Calculated properties

r²SCAN gives a Σ13(510) GB in W with B_i (site 1) + Si_W (roomy site) a segregation energy per defect of -1.67 eV, a grain boundary excess volume of 1.11 Å and a RA product of 1.257 fΩ m².

HSE06 predicts that boron diffusion via Si⁰-Si³⁺-O in Si(110)/SiO2 interface model E (entry 6, d(Si-Si) = 2.39 Å, ∠Si-O-Si = 125°) with a net charge of +1 has a reaction energy of the hop of -0.510 eV.

r²SCAN gives a (21-30) ruthenium grain boundary (form 2) with both the spacious and the compressed lattice site vacant a segregation energy per defect of -1.11 eV, an interfacial energy of the grain boundary of 3.705 J/m2, a grain boundary excess volume of 0.762 Å and a RA product of 1.100 fΩ m².

r²SCAN (VASP, relaxed) gives a-Ti0.50Si0.50/Si (contact sample 26, dopant: B_Si, plane 3, site 1, NN: 4 Si) a ΔE_seg (bulk reference) of -0.89 eV, a ΦBn shift of 0.332 eV and a volume change on adding the dopant of -11.6 Å^3.